YCl (C2/m, no. 12) by HSE06+D3(BJ) => volume 26.8 Å³/atom